Crystal  System  Theory  Remark  Result
reduced-density amorphous InGaZnO4 (ρ = 5.24 g cm⁻³)  O atom (bonded to 1 In and 2 Ga; 3.11 Å from the defect) (the lower in coupling of 2 such) at an O vacancy (charge 0; the missing O was bonded to 2 In and 1 Ga; nearest metals In at 2.4 Å, In at 2.5 Å, Ga at 3.1 Å, Ga at 3.4 Å and In at 3.5 Å)  LAK on r²SCAN geometries  such values missed their lab check; a learned potential made the glass  quadrupole coupling C_Q of ¹⁷O 4.52 MHz
m-hafnium dioxide  C_O, threefold-coordinated O site, charge state +4, C relaxed off-site into an interstitial–vacancy-like configuration, free-carrier scattering neglected, defect concentration 1×10²⁰ cm⁻³, directionally averaged  PBEsol (partly with r²SCAN force constants) + T-matrix and Boltzmann transport  the same calculation in r2SCAN missed its lab check on dopants that give free carriers; the host's anharmonic force constants fit less well than usual  lattice thermal conductivity at 300 K (with only the defect's mass change) 13.1 W/(m K)